| Formula | Case | Theory | Remark | Result |
|---|---|---|---|---|
| CH₃CH₂CH₂CH₃ adsorbate on Al/Cu-terminated θ-phase CuAl₂(101) | - | detailed balance with unit sticking on optB88-vdW//rev-vdW-DF2 | the same calculation in rev-vdW-DF2 missed its lab check on binding energies | log10 k_des (s⁻¹) at 200 °C 11.2; log10 k_des (s⁻¹) at 300 °C 11.8; log10 k_des (s⁻¹) at 400 °C 12.2 |
| third saddle point along the aqueous H₂O₂-mediated Zr-O bond breaking of ZrF₃-OZr(OH)₃ (cluster model for ZrO₂), with H₂O₂ keeping its O-O bond | 3 further explicit waters, etchant at 1 mol/L, a path on which the metal first binds the new group; at this point: H transfer | B3LYP-D4/C-PCM | - | Zr–O(leaving group) distance 2.271 Å; magnitude of the imaginary wavenumber 638 1/cm |